DFT results

compound & symmetry & case & method & remark & substitution energy [eV] \\
\hline
GeAs2Te4 & R-3m & I substituting for Te (6-fold site), 1 in 16 & LDA & doubtful: it includes the strain energy of another functional's geometry & 0.1 \\
monoclinic Zn$_6$Pd$_5$ & C2/m & substitutional Ni on the Pd site (Ni$_{Pd}$) (site 3 of 3), 1 in 15 & HSE06 & - & 1.1 \\
trigonal SiTe & P-3m1 & substitutional I on the Te site (I$_{Te}$) (site 3 of 3), 1 in 24 & PET-OMat-S (machine-learned potential) & doubtful: it includes the strain energy of another functional's geometry & 0.2 \\
orthorhombic InPdSr & Pnma & substitutional Cd on the Pd site (Cd$_{Pd}$), 1 in 8 & PBEsol & - & 0.8 \\